Calculated properties

Formula  Case  Theory  Mo-O Wiberg bond order (bond to the leaving group)  Intrinsic atomic orbital charge on the central Mo [e]  Intrinsic atomic orbital charge on the leaving O [e]
third TS of the aqueous MoO2(OH)-OMoO2OH + HF reaction (Mo-O bond-breaking pathway, cluster model of MoO3)  6 further explicit waters, etchant at 1 mol/L, a path on which the metal first binds the new group; at this point: Mo-O breaks  ωB97M-V/SMD//B3LYP-D4  0.08  1.96  -0.81